Relaxed structures from a DFT study of these cases, among others:
- HfCl4 adsorbed on a full inhibitor layer of butylphosphonic acid (bound by BuPO3H2 → PC4H10O3* + H*; 2.8 per nm²) on wurtzite CoO(0001) with 5.7 bridging OH per nm² (a model of cobalt's native oxide)
- the reaction HfCl4 → HfCl3* + Cl* at a full inhibitor layer of butylphosphonic acid (bound by BuPO3H2 → PC4H10O3* + H*; 2.8 per nm²) on wurtzite CoO(0001) with 5.7 bridging OH per nm² (a model of cobalt's native oxide)
- the reaction [C4H9O3P]H* + HfCl4 → [C4H9O3P]HfCl3* + HCl at a full inhibitor layer of butylphosphonic acid (bound by BuPO3H2 → PC4H10O3* + H*; 2.8 per nm²) on wurtzite CoO(0001) with 5.7 bridging OH per nm² (a model of cobalt's native oxide)
- the reaction HfCl4 → HfCl4* (between the inhibitors) at a full inhibitor layer of butylphosphonic acid (bound by BuPO3H2 → PC4H10O3* + H*; 2.8 per nm²) on wurtzite CoO(0001) with 5.7 bridging OH per nm² (a model of cobalt's native oxide)
- the reaction O-H* + HfCl4 → O-HfCl3* + HCl at a full inhibitor layer of butylphosphonic acid (bound by BuPO3H2 → PC4H10O3* + H*; 2.8 per nm²) on wurtzite CoO(0001) with 5.7 bridging OH per nm² (a model of cobalt's native oxide)
- HfCl4 adsorbed on a full inhibitor layer of butylphosphonic acid (bound by BuPO3H2 → PC4H10O3* + H*; 2.8 per nm²), less one molecule per cell, on wurtzite CoO(0001) with 5.7 bridging OH per nm² (a model of cobalt's native oxide)
- the reaction [C4H9O3P]* + HfCl4 → Cl* + [C4H9O3P]HfCl3* at a full inhibitor layer of butylphosphonic acid (bound by BuPO3H2 → PC4H10O3* + H*; 2.8 per nm²), less one molecule per cell, on wurtzite CoO(0001) with 5.7 bridging OH per nm² (a model of cobalt's native oxide)
- the reaction O-H* + HfCl4 → O-HfCl3* + HCl at a full inhibitor layer of butylphosphonic acid (bound by BuPO3H2 → PC4H10O3* + H*; 2.8 per nm²), less one molecule per cell, on wurtzite CoO(0001) with 5.7 bridging OH per nm² (a model of cobalt's native oxide)

They can include metastable forms and reference structures, such as a clean host or a free molecule. Learned potentials proposed many of the starting structures, and made any amorphous part.

A slab (C12Co48H49O65P3), relaxed in r2SCAN+rVV10 with the first 40 atoms held:
177
Lattice="12.7368 0 0 -6.3684 11.0304 0 0 0 27.5" pbc="T T F"
H 1.754 0.906 6
H 8.122 0.905 6.001
H 0.161 3.662 6
H 6.529 3.664 6.001
H -1.429 6.42 6.001
H 4.937 6.42 6
H -3.023 9.176 6.001
H 3.343 9.177 6.001
O 1.616 0.841 6.953
O 7.983 0.842 6.953
O 4.662 0.851 7.036
O 11.029 0.853 7.035
O 0.023 3.599 6.952
O 3.07 3.609 7.035
O 6.391 3.6 6.953
O 9.437 3.61 7.036
O -1.568 6.356 6.953
O 1.477 6.366 7.035
O 4.799 6.357 6.953
O 7.845 6.368 7.035
O -3.161 9.113 6.953
O -0.115 9.124 7.035
O 3.206 9.114 6.953
O 6.253 9.125 7.036
Co -0.131 1.685 7.573
Co 6.237 1.686 7.574
Co -1.722 4.443 7.574
Co 4.645 4.444 7.574
Co -3.314 7.199 7.574
Co 3.053 7.201 7.574
Co -4.906 9.958 7.574
Co 1.461 9.959 7.574
Co 3.227 1.888 7.74
Co 9.595 1.89 7.74
Co 1.635 4.645 7.739
Co 8.002 4.647 7.74
Co 0.044 7.403 7.741
Co 6.411 7.405 7.739
Co -1.549 10.16 7.74
Co 4.818 10.162 7.739
O -0.018 1.845 9.537
O 6.338 1.858 9.53
O -1.617 4.587 9.536
O -3.224 7.328 9.535
O 3.158 7.353 9.513
O -4.824 10.13 9.543
O 1.527 10.102 9.541
O 4.739 4.555 9.558
O 9.482 1.821 9.665
O 3.106 1.862 9.686
O 1.537 4.572 9.682
O 7.876 4.573 9.686
O -0.057 7.327 9.667
O 6.32 7.353 9.674
O -1.66 10.071 9.67
O 4.714 10.079 9.666
Co 4.739 0.929 10.193
Co 7.873 0.896 10.248
Co 11.124 0.926 10.219
Co 4.713 6.394 10.199
Co -3.283 9.151 10.237
Co 3.096 9.173 10.225
Co 1.519 0.908 10.302
Co 6.291 3.64 10.335
Co -0.069 3.654 10.3
Co 9.525 3.69 10.251
Co -1.658 6.401 10.27
Co 1.561 6.431 10.254
Co 7.926 6.436 10.285
Co -0.045 9.172 10.294
Co 6.34 9.21 10.29
Co 3.141 3.711 10.371
O 4.734 0.913 12.118
O 11.07 0.896 12.142
O 7.919 0.84 12.204
O -0.041 3.605 12.25
O 9.492 3.682 12.192
O 4.856 6.318 12.183
O -1.593 6.383 12.211
O 1.6 6.517 12.178
O 7.874 6.453 12.23
O -3.274 9.091 12.192
O -0.102 9.14 12.241
O 3.141 9.115 12.204
O 6.293 9.243 12.239
O 1.59 0.882 12.28
O 6.34 3.552 12.327
O 3.101 3.769 12.328
Co 3.276 7.232 12.477
Co 9.486 1.849 12.805
Co 3.175 1.879 12.833
Co -3.201 7.269 12.842
Co 1.524 10.024 12.795
Co -1.7 10.097 12.768
Co 6.334 1.702 12.927
Co -0.058 1.781 12.86
Co -1.618 4.564 12.902
Co 7.913 4.603 12.858
Co 6.318 7.404 12.902
Co -4.797 10.083 12.908
Co 4.696 10.121 12.876
Co 4.767 4.516 12.974
Co -0.034 7.332 13.046
Co 1.464 4.672 13.094
O 0.473 5.782 14.319
O -2.27 10.514 14.611
O 9.712 1.69 14.727
O 3.897 2.016 14.703
O 1.54 3.188 14.699
O 6.172 0.96 14.814
O -0.465 1.445 14.77
O -1.985 4.706 14.848
O 8.224 4.939 14.773
H -0.207 5.323 14.836
O -3.058 7.015 14.815
O 6.117 7.536 14.83
O -4.884 9.513 14.832
O 1.733 9.97 14.794
O 4.395 10.431 14.826
O 5.043 5.051 14.868
H 0.8 2.634 15.022
H 2.379 2.79 15.006
H 5.487 5.938 14.982
O -0.588 8.125 14.979
H 7.294 8.685 14.976
H 2.682 10.183 14.98
H -1.503 7.766 15.086
H 5.393 8.121 15.091
H -3.981 9.358 15.147
H 1.172 10.704 15.117
P 4.674 0.779 15.2
P 10.917 0.896 15.245
P -3.192 5.54 15.287
H 5.521 4.39 15.441
H -0.015 7.471 15.409
H 6.62 2.505 15.797
H 7.36 3.859 15.79
O 6.623 3.378 16.228
C 4.513 0.673 16.984
C 10.868 1.012 17.035
H -1.673 9.559 16.965
H 8.739 1.302 17.076
C 9.469 5.545 17.08
H 7.51 6.459 17.115
H 3.438 0.746 17.185
H 11.162 2.041 17.27
H 11.636 0.352 17.449
H 4.984 1.554 17.431
H 9.204 4.526 17.382
H -3.91 7.569 17.423
H -2.26 5.738 17.462
H -0.21 10.38 17.453
H 2.867 10.69 17.465
C 9.488 0.716 17.62
C 8.468 6.556 17.638
C -1.301 10.4 17.559
H -1.646 8.026 18.957
C -1.683 10.19 19.019
C 9.389 1.048 19.104
H 7.265 1.45 19.091
C 8.253 6.396 19.137
H -2.772 10.26 19.114
H 6.381 7.485 19.214
H 9.687 2.092 19.253
H 7.819 5.409 19.331
H -0.124 8.749 19.475
C -1.211 8.84 19.544
H 1.306 10.822 19.536
C 7.981 0.835 19.643
H -3.515 6.411 19.648
H 7.801 8.469 19.566
H -1.269 10.998 19.631
H 10.105 0.44 19.668
C 7.354 7.482 19.711
H -1.494 8.689 20.586
H 7.907 1.099 20.699
H 7.185 7.346 20.78

A slab (C12Co48H49O65P3), relaxed in r2SCAN+rVV10 with the first 40 atoms held:
177
Lattice="12.7368 0 0 -6.3684 11.0304 0 0 0 27.5" pbc="T T F"
H 1.754 0.906 6
H 8.122 0.905 6.001
H 0.161 3.662 6
H 6.529 3.664 6.001
H -1.429 6.42 6.001
H 4.937 6.42 6
H -3.023 9.176 6.001
H 3.343 9.177 6.001
O 1.616 0.841 6.953
O 7.983 0.842 6.953
O 4.662 0.851 7.036
O 11.029 0.853 7.035
O 0.023 3.599 6.952
O 3.07 3.609 7.035
O 6.391 3.6 6.953
O 9.437 3.61 7.036
O -1.568 6.356 6.953
O 1.477 6.366 7.035
O 4.799 6.357 6.953
O 7.845 6.368 7.035
O -3.161 9.113 6.953
O -0.115 9.124 7.035
O 3.206 9.114 6.953
O 6.253 9.125 7.036
Co -0.131 1.685 7.573
Co 6.237 1.686 7.574
Co -1.722 4.443 7.574
Co 4.645 4.444 7.574
Co -3.314 7.199 7.574
Co 3.053 7.201 7.574
Co -4.906 9.958 7.574
Co 1.461 9.959 7.574
Co 3.227 1.888 7.74
Co 9.595 1.89 7.74
Co 1.635 4.645 7.739
Co 8.002 4.647 7.74
Co 0.044 7.403 7.741
Co 6.411 7.405 7.739
Co -1.549 10.16 7.74
Co 4.818 10.162 7.739
O -0.024 1.81 9.521
O 6.312 1.862 9.546
O -1.675 4.592 9.524
O 4.778 4.586 9.539
O -3.252 7.338 9.534
O -4.793 10.141 9.528
O 1.552 10.141 9.536
O 3.15 7.322 9.555
O 3.102 1.829 9.665
O 9.489 1.836 9.671
O 1.551 4.573 9.679
O 7.883 4.568 9.69
O -0.028 7.333 9.68
O 6.335 7.33 9.68
O -1.651 10.1 9.676
O 4.703 10.084 9.666
Co -0.095 3.644 10.162
Co -1.676 6.415 10.207
Co -3.267 9.159 10.237
Co -0.023 9.207 10.247
Co 3.091 9.168 10.215
Co 6.359 9.21 10.209
Co 1.522 0.908 10.318
Co 7.871 0.938 10.263
Co 11.115 0.933 10.253
Co 4.724 0.952 10.272
Co 3.196 3.68 10.284
Co 9.494 3.684 10.323
Co 1.565 6.415 10.301
Co 4.74 6.386 10.262
Co 7.933 6.407 10.341
Co 6.296 3.652 10.373
O -0.141 3.597 12.095
O -1.597 6.403 12.144
O 6.369 9.287 12.147
O 7.909 0.937 12.224
O 11.081 0.917 12.171
O 4.633 0.955 12.203
O 3.215 3.746 12.196
O 4.81 6.394 12.242
O -3.225 9.095 12.193
O 3.115 9.113 12.203
O -0.041 9.216 12.201
O 1.552 0.939 12.272
O 6.327 3.623 12.339
O 9.452 3.668 12.269
O 1.507 6.384 12.308
O 7.885 6.423 12.283
Co 3.184 7.247 12.576
Co -1.679 10.124 12.749
Co 1.452 4.482 12.761
Co -1.637 4.561 12.819
Co -0.071 7.379 12.847
Co 6.334 7.475 12.835
Co -4.747 10.141 12.843
Co 1.567 10.122 12.792
Co 4.734 10.091 12.778
Co -0.054 1.844 12.94
Co 6.273 1.782 12.874
Co 9.528 1.846 12.921
Co -3.204 7.261 12.857
Co 3.073 1.952 13.06
Co 4.732 4.59 13.109
Co 7.906 4.602 13.121
O 1.626 3.277 14.246
O 6.229 5.264 14.47
O 4.84 10.224 14.729
O 6.099 1.246 14.829
O 9.729 1.23 14.802
O -0.479 1.531 14.824
H 2.852 3.96 14.838
O -1.432 4.851 14.75
H 6.27 6.22 14.812
O -2.887 6.924 14.783
O -0.384 7.804 14.798
O 6.423 7.765 14.775
O -4.585 9.66 14.779
O -1.699 10.201 14.758
O 1.56 10.347 14.794
O 3.565 1.469 14.909
H 0.931 3.025 14.87
O 3.673 4.568 14.89
O 8.791 4.619 14.933
H -1.305 7.456 14.947
H -0.504 8.766 14.93
H 7.584 8.828 14.922
H 0.82 10.99 14.935
H 2.337 10.957 14.936
H -3.663 9.485 15.025
H 5.716 8.361 15.067
H 6.38 4.641 15.232
P 4.751 0.617 15.308
P 11.096 0.639 15.257
P -2.723 5.463 15.304
H 4.18 4.342 15.676
H 6.62 2.611 15.85
H 7.712 3.685 16.06
O 6.798 3.451 16.32
H -3.042 8.261 16.836
C 11.077 0.543 17.048
C 4.814 0.513 17.098
C -2.63 5.574 17.094
H 8.067 6.312 17.108
H -0.329 9.765 17.198
H 6.94 0.235 17.342
H 3.966 10.817 17.324
H 3.873 0.05 17.412
H 12.056 0.159 17.353
H 9.783 2.22 17.401
H -1.247 2.629 17.387
H -1.645 5.97 17.361
H 4.81 1.538 17.484
H 10.071 4.548 17.461
H 7.322 8.666 17.514
C -0.357 10.767 17.643
C 10.771 1.875 17.727
C 8.982 6.426 17.702
C -3.409 7.91 17.805
C -4.604 8.746 18.243
H -4.347 9.803 18.338
H -2.58 8.034 18.513
H 8.745 6.047 18.701
C 10.803 1.776 19.247
H 7.749 8.408 19.209
C -0.388 10.641 19.161
H 0.84 8.858 19.281
H 1.744 10.363 19.426
H -1.318 10.146 19.461
H 5.953 0.612 19.604
H 10.108 0.992 19.57
H 11.799 1.448 19.564
H -1.592 3.88 19.649
H 9.443 3.415 19.653
C 0.809 9.868 19.697
C 10.448 3.088 19.933
H 0.779 9.783 20.785
H 10.476 2.993 21.02

A slab (C12Cl3Co48H48HfO65P3), relaxed in r2SCAN+rVV10 with the first 40 atoms held:
180
Lattice="12.7368 0 0 -6.3684 11.0304 0 0 0 27.5" pbc="T T F"
H 1.754 0.906 6
H 8.122 0.905 6.001
H 0.161 3.662 6
H 6.529 3.664 6.001
H -1.429 6.42 6.001
H 4.937 6.42 6
H -3.023 9.176 6.001
H 3.343 9.177 6.001
O 1.616 0.841 6.953
O 7.983 0.842 6.953
O 4.662 0.851 7.036
O 11.029 0.853 7.035
O 0.023 3.599 6.952
O 3.07 3.609 7.035
O 6.391 3.6 6.953
O 9.437 3.61 7.036
O -1.568 6.356 6.953
O 1.477 6.366 7.035
O 4.799 6.357 6.953
O 7.845 6.368 7.035
O -3.161 9.113 6.953
O -0.115 9.124 7.035
O 3.206 9.114 6.953
O 6.253 9.125 7.036
Co -0.131 1.685 7.573
Co 6.237 1.686 7.574
Co -1.722 4.443 7.574
Co 4.645 4.444 7.574
Co -3.314 7.199 7.574
Co 3.053 7.201 7.574
Co -4.906 9.958 7.574
Co 1.461 9.959 7.574
Co 3.227 1.888 7.74
Co 9.595 1.89 7.74
Co 1.635 4.645 7.739
Co 8.002 4.647 7.74
Co 0.044 7.403 7.741
Co 6.411 7.405 7.739
Co -1.549 10.16 7.74
Co 4.818 10.162 7.739
O -0.014 1.849 9.533
O 6.345 1.871 9.541
O -1.653 4.564 9.544
O -3.234 7.337 9.529
O 3.125 7.364 9.533
O -4.81 10.12 9.531
O 1.556 10.153 9.536
O 4.727 4.567 9.552
O 3.112 1.824 9.672
O 9.505 1.816 9.67
O 7.91 4.54 9.694
O 1.535 4.566 9.686
O -0.068 7.343 9.668
O 6.286 7.304 9.664
O -1.636 10.087 9.669
O 4.736 10.076 9.667
Co 4.756 0.939 10.218
Co 11.137 0.923 10.234
Co -1.671 6.39 10.228
Co 4.666 6.392 10.241
Co 7.917 6.412 10.243
Co -3.258 9.163 10.218
Co 3.101 9.188 10.233
Co 6.359 9.17 10.238
Co 1.517 0.896 10.284
Co 7.89 0.934 10.293
Co 9.528 3.647 10.344
Co -0.086 3.654 10.285
Co 3.15 3.668 10.323
Co 6.283 3.665 10.333
Co 1.549 6.435 10.254
Co -0.005 9.205 10.263
O 4.731 0.931 12.145
O 1.571 0.853 12.249
O 11.147 0.896 12.156
O -0.083 3.642 12.248
O -1.608 6.368 12.172
O 1.5 6.444 12.199
O 4.656 6.386 12.194
O 7.866 6.425 12.186
O -3.188 9.128 12.168
O 6.387 9.129 12.179
O 0.024 9.214 12.209
O 3.163 9.196 12.191
O 7.947 0.985 12.255
O 3.087 3.641 12.275
O 9.494 3.591 12.3
O 6.266 3.689 12.322
Co -3.218 7.288 12.76
Co 6.261 7.301 12.811
Co 3.098 7.355 12.837
Co -1.617 10.104 12.764
Co 4.792 10.07 12.783
Co 1.603 10.158 12.843
Co 0.003 1.817 12.89
Co 3.144 1.806 12.919
Co 6.304 1.835 12.879
Co -1.655 4.564 12.948
Co 1.498 4.621 12.873
Co 7.915 4.591 12.878
Co -0.058 7.37 12.855
Co -4.764 10.049 12.851
Co 9.616 1.768 12.994
Co 4.63 4.59 12.994
O -3.205 7.159 14.736
O -0.565 7.759 14.75
O 5.31 10.212 14.678
O -1.652 10.273 14.716
O 9.974 1.053 14.831
O 6.018 1.385 14.801
O 3.47 1.474 14.817
O -0.284 1.609 14.786
O 1.459 4.695 14.796
O -1.966 4.952 14.838
O 8.231 4.973 14.769
O 5.924 7.329 14.814
O -4.732 9.579 14.811
O 1.5 10.498 14.816
H 7.186 0.173 14.942
O 4.41 4.951 14.901
H -1.515 7.544 14.908
Cl 2.767 7.631 15.045
H -4.325 8.715 15.027
H -0.495 8.7 14.995
H 2.346 10.963 15.04
H 5.421 6.517 15.071
H 5.348 8.061 15.098
H 7.066 9.582 15.083
H 0.565 4.684 15.169
P 11.401 0.604 15.26
P 4.699 0.677 15.273
P -3.237 5.689 15.28
H 5.105 4.413 15.414
H 6.319 2.822 15.758
H 7.071 4.175 15.802
O 6.289 3.711 16.162
H 2.892 2.63 16.292
Hf 2.828 5.197 16.348
O 2.968 3.373 16.911
C 11.544 0.422 17.033
C 4.751 0.602 17.058
H 8.887 3.708 17.062
C -3.363 5.828 17.052
H -0.2 9.987 17.134
H 8.5 6.47 17.216
H 6.159 10.985 17.172
H 6.893 0.546 17.293
H -0.712 2.507 17.319
H 3.86 0.051 17.375
H 4.647 1.624 17.438
H -2.486 6.373 17.412
H 4.434 10.718 17.365
Cl 0.855 5.899 17.565
C -0.342 10.973 17.589
C 11.467 1.718 17.835
C 9.195 4.483 17.773
Cl 4.449 6.276 17.779
H 10.426 2.044 17.881
H 10.163 4.167 18.163
H 7.236 4.978 18.496
H 7.459 2.521 18.69
C 8.161 4.548 18.891
C -0.342 10.826 19.106
H 0.317 1.18 19.168
C -0.711 1.551 19.244
H 1.163 9.263 19.177
H -1.177 10.183 19.404
H 1.808 10.898 19.35
C 7.857 3.175 19.471
H -0.154 3.627 19.516
H 5.843 0.774 19.562
C 0.971 10.246 19.614
H 8.515 5.225 19.677
H 11.458 0.778 19.774
H 8.751 2.7 19.884
C -0.717 2.85 20.038
H -1.734 3.22 20.19
H 7.112 3.236 20.265
H 0.966 10.136 20.699
H -0.268 2.713 21.023

A slab (C12Cl4Co48H49HfO65P3), relaxed in r2SCAN+rVV10 with the first 40 atoms held:
182
Lattice="12.7368 0 0 -6.3684 11.0304 0 0 0 27.5" pbc="T T F"
H 1.754 0.906 6
H 8.122 0.905 6.001
H 0.161 3.662 6
H 6.529 3.664 6.001
H -1.429 6.42 6.001
H 4.937 6.42 6
H -3.023 9.176 6.001
H 3.343 9.177 6.001
O 1.616 0.841 6.953
O 7.983 0.842 6.953
O 4.662 0.851 7.036
O 11.029 0.853 7.035
O 0.023 3.599 6.952
O 3.07 3.609 7.035
O 6.391 3.6 6.953
O 9.437 3.61 7.036
O -1.568 6.356 6.953
O 1.477 6.366 7.035
O 4.799 6.357 6.953
O 7.845 6.368 7.035
O -3.161 9.113 6.953
O -0.115 9.124 7.035
O 3.206 9.114 6.953
O 6.253 9.125 7.036
Co -0.131 1.685 7.573
Co 6.237 1.686 7.574
Co -1.722 4.443 7.574
Co 4.645 4.444 7.574
Co -3.314 7.199 7.574
Co 3.053 7.201 7.574
Co -4.906 9.958 7.574
Co 1.461 9.959 7.574
Co 3.227 1.888 7.74
Co 9.595 1.89 7.74
Co 1.635 4.645 7.739
Co 8.002 4.647 7.74
Co 0.044 7.403 7.741
Co 6.411 7.405 7.739
Co -1.549 10.16 7.74
Co 4.818 10.162 7.739
O -0.068 1.815 9.536
O 6.333 1.857 9.534
O -1.646 4.584 9.546
O 4.726 4.626 9.544
O -3.198 7.381 9.529
O -4.785 10.142 9.542
O 1.523 10.112 9.541
O 7.9 4.51 9.647
O 3.134 7.307 9.551
O 3.085 1.847 9.672
O 9.487 1.784 9.663
O 1.517 4.578 9.682
O -0.07 7.31 9.69
O 6.312 7.343 9.665
O -1.623 10.088 9.671
O 4.73 10.07 9.675
Co 7.948 6.391 10.132
Co 4.728 0.941 10.192
Co 3.091 9.153 10.19
Co 1.485 0.923 10.308
Co 7.878 0.904 10.283
Co 11.096 0.909 10.304
Co -0.09 3.626 10.256
Co 9.515 3.633 10.295
Co 3.153 3.707 10.285
Co 6.27 3.674 10.279
Co -1.684 6.391 10.279
Co 1.546 6.424 10.323
Co 4.719 6.427 10.307
Co -3.241 9.192 10.266
Co -0.029 9.167 10.299
Co 6.379 9.205 10.252
O 7.959 6.279 12.038
O 4.666 0.946 12.124
O 3.099 9.111 12.145
O 11.025 0.828 12.227
O 7.891 0.898 12.242
O -0.025 3.541 12.207
O 9.471 3.575 12.206
O 3.151 3.748 12.236
O 6.269 3.723 12.229
O -3.133 9.195 12.241
O 6.455 9.187 12.203
O 1.495 0.956 12.267
O -1.71 6.349 12.267
O 1.466 6.424 12.291
O 4.841 6.519 12.279
O -0.082 9.131 12.257
Co 6.284 1.869 12.719
Co -3.298 7.322 12.736
Co 4.755 9.962 12.725
Co 3.114 1.913 12.829
Co -1.651 4.471 12.794
Co 3.128 7.296 12.814
Co 6.53 7.345 12.815
Co 1.546 10.087 12.775
Co 1.484 4.564 12.864
Co -4.719 10.14 12.885
Co -1.584 10.189 12.87
Co -0.158 1.757 13.038
Co 7.927 4.533 12.962
Co 4.73 4.681 12.981
Co -0.155 7.315 12.961
Co 9.529 1.76 13.138
O 8.074 7.726 14.263
O 8.256 2.863 14.441
O 5.854 2.133 14.662
O 7.427 5.344 14.732
O 4.782 9.582 14.708
O -0.382 0.762 14.775
O 3.393 1.554 14.775
O 1.737 4.278 14.809
O 3.227 7.31 14.816
O 1.496 9.961 14.772
O -1.234 10.75 14.793
O 9.801 0.673 14.878
H 7.414 2.584 14.875
Cl -1.58 3.644 14.873
O 4.242 4.951 14.851
O -0.357 7.278 14.918
O -4.554 10.519 14.87
H 2.418 0.278 14.955
H 3.733 6.458 15.032
H -5.456 10.941 15.018
H 8.871 3.247 15.09
H 2.693 4.454 15.064
H 3.766 8.096 15.052
H 2.144 10.657 15.065
P 4.81 1.18 15.246
H 0.62 10.148 15.155
P 8.076 6.582 15.329
H 0.526 7.498 15.258
P 4.747 11.017 15.286
H 4.969 4.675 15.419
H 1.129 4.59 15.504
H -3.452 9.037 15.571
H -2.004 9.661 15.635
O -3.194 6.336 15.751
O -2.58 8.927 15.993
H 6.192 7.608 16.238
Hf -1.543 7.125 16.706
C 7.067 7.132 16.702
C 4.888 1.259 17.032
H 6.292 5.148 17.05
H 6.945 0.593 17.105
C 4.861 10.929 17.071
H -0.687 1.886 17.28
H 4.285 2.117 17.345
H 6.745 2.335 17.259
H 7.607 7.91 17.251
H 5.769 10.36 17.301
H 4.403 0.36 17.43
Cl -0.05 5.344 17.363
H 4.015 10.333 17.434
Cl -0.039 8.865 17.521
C 6.32 1.37 17.56
H 10.326 1.796 17.558
C 6.63 6.007 17.641
C 11.27 1.273 17.744
H 4.668 6.814 17.973
H 7.492 5.665 18.222
C 5.506 6.441 18.574
Cl -2.773 7.099 18.763
H 4.689 4.457 18.868
H 8.406 0.442 19.121
C 6.395 1.225 19.073
C 11.52 1.177 19.244
H 5.849 7.282 19.186
H 8.324 2.198 19.296
H 5.928 0.277 19.359
H -0.274 0.645 19.416
H 5.811 2.023 19.544
H -0.35 3.149 19.497
C 5.031 5.305 19.468
C 7.833 1.26 19.567
H 10.736 0.566 19.705
H 10.648 3.102 19.744
C -1.162 2.546 19.908
H 5.84 4.953 20.113
H 4.199 5.613 20.102
H 7.891 1.154 20.651
H -1.01 2.462 20.985

A slab (C12Cl4Co48H49HfO65P3), relaxed in r2SCAN+rVV10 with the first 40 atoms held:
182
Lattice="12.7368 0 0 -6.3684 11.0304 0 0 0 27.5" pbc="T T F"
H 1.754 0.906 6
H 8.122 0.905 6.001
H 0.161 3.662 6
H 6.529 3.664 6.001
H -1.429 6.42 6.001
H 4.937 6.42 6
H -3.023 9.176 6.001
H 3.343 9.177 6.001
O 1.616 0.841 6.953
O 7.983 0.842 6.953
O 4.662 0.851 7.036
O 11.029 0.853 7.035
O 0.023 3.599 6.952
O 3.07 3.609 7.035
O 6.391 3.6 6.953
O 9.437 3.61 7.036
O -1.568 6.356 6.953
O 1.477 6.366 7.035
O 4.799 6.357 6.953
O 7.845 6.368 7.035
O -3.161 9.113 6.953
O -0.115 9.124 7.035
O 3.206 9.114 6.953
O 6.253 9.125 7.036
Co -0.131 1.685 7.573
Co 6.237 1.686 7.574
Co -1.722 4.443 7.574
Co 4.645 4.444 7.574
Co -3.314 7.199 7.574
Co 3.053 7.201 7.574
Co -4.906 9.958 7.574
Co 1.461 9.959 7.574
Co 3.227 1.888 7.74
Co 9.595 1.89 7.74
Co 1.635 4.645 7.739
Co 8.002 4.647 7.74
Co 0.044 7.403 7.741
Co 6.411 7.405 7.739
Co -1.549 10.16 7.74
Co 4.818 10.162 7.739
O -0.067 1.807 9.536
O 6.332 1.849 9.534
O -1.648 4.577 9.547
O 4.726 4.619 9.544
O -3.199 7.375 9.529
O -4.784 10.138 9.544
O 1.524 10.107 9.541
O 7.899 4.502 9.645
O 3.133 7.303 9.55
O 3.083 1.839 9.673
O 9.49 1.779 9.664
O 1.52 4.572 9.681
O -0.071 7.304 9.689
O 6.313 7.34 9.664
O -1.625 10.08 9.67
O 4.732 10.068 9.675
Co 7.946 6.382 10.132
Co 4.727 0.933 10.192
Co 3.094 9.15 10.187
Co 1.485 0.916 10.317
Co 7.881 0.899 10.282
Co 11.098 0.905 10.311
Co -0.088 3.619 10.251
Co 9.512 3.627 10.298
Co 3.154 3.698 10.287
Co 6.27 3.665 10.279
Co -1.685 6.384 10.278
Co 1.545 6.419 10.32
Co 4.719 6.42 10.3
Co -3.243 9.185 10.267
Co -0.03 9.161 10.297
Co 6.379 9.202 10.254
O 7.956 6.269 12.037
O 4.668 0.937 12.125
O 3.104 9.11 12.142
O 11.03 0.83 12.233
O 7.897 0.898 12.241
O -0.02 3.539 12.2
O 9.462 3.576 12.21
O 3.154 3.736 12.237
O 6.27 3.717 12.229
O -3.133 9.19 12.242
O 6.45 9.185 12.205
O 1.489 0.946 12.278
O -1.709 6.347 12.266
O 1.465 6.417 12.287
O 4.839 6.512 12.272
O -0.077 9.127 12.255
Co 6.287 1.862 12.715
Co -3.3 7.317 12.733
Co 4.755 9.964 12.732
Co 3.111 1.9 12.829
Co -1.652 4.469 12.776
Co 3.127 7.292 12.806
Co 6.527 7.338 12.801
Co 1.551 10.086 12.767
Co 1.488 4.557 12.861
Co -4.723 10.128 12.897
Co -1.583 10.18 12.87
Co 7.917 4.528 12.977
Co 4.73 4.674 12.978
Co -0.15 7.311 12.961
Co -0.159 1.763 13.056
Co 9.537 1.762 13.148
O 8.069 7.712 14.252
O 8.256 2.856 14.452
O 5.852 2.129 14.657
O 4.776 9.564 14.717
O -0.379 0.734 14.782
O 3.394 1.536 14.776
Cl -1.566 3.593 14.838
O 1.749 4.275 14.807
O 4.248 4.95 14.846
O 7.431 5.334 14.757
O 3.223 7.309 14.802
O 1.475 9.965 14.764
O -1.221 10.743 14.794
O 9.799 0.658 14.879
H 7.408 2.577 14.875
O -0.371 7.325 14.916
O -4.55 10.502 14.884
H 2.419 0.264 14.963
H 3.731 6.462 15.023
H 3.759 8.096 15.043
H -5.455 10.921 15.031
H 8.861 3.236 15.111
H 2.707 4.455 15.056
H 0.591 10.189 15.114
H 2.134 10.649 15.06
P 4.813 1.172 15.245
P 8.079 6.582 15.331
H 0.489 7.62 15.258
P 4.743 11 15.293
H 4.98 4.69 15.414
H 1.142 4.593 15.5
H -3.455 9.087 15.635
O -3.185 6.343 15.748
H -1.991 9.662 15.651
O -2.578 8.952 16.038
H 6.21 7.621 16.247
Hf -1.54 7.129 16.71
C 7.089 7.154 16.707
C 4.895 1.25 17.03
H 6.93 0.521 17.105
H 6.221 5.226 17.135
C 4.845 10.925 17.078
H 7.641 7.942 17.231
H -0.707 1.888 17.271
H 4.317 2.126 17.344
H 6.785 2.269 17.259
Cl -0.106 5.293 17.328
H 5.749 10.354 17.322
H 4.384 0.366 17.426
H 3.993 10.338 17.44
H 10.306 1.793 17.548
H 4.45 7.832 17.538
Cl 0.01 8.823 17.539
C 6.33 1.318 17.558
C 11.252 1.275 17.739
C 6.688 6.05 17.688
H 3.888 6.165 17.658
H 7.59 5.649 18.157
C 4.366 6.977 18.214
C 5.722 6.548 18.762
Cl -2.754 7.118 18.775
H 3.685 7.269 19.014
H 8.37 0.293 19.128
C 6.398 1.168 19.072
C 11.502 1.191 19.24
H 8.37 2.052 19.289
H 6.189 7.375 19.306
H 5.892 0.241 19.357
H -0.28 0.682 19.413
H 5.848 1.989 19.544
H -0.431 3.192 19.473
H 5.577 5.747 19.493
C 7.836 1.14 19.567
H 10.733 0.563 19.703
H 10.576 3.087 19.749
C -1.214 2.563 19.899
H 7.889 1.041 20.652
H -1.042 2.487 20.973
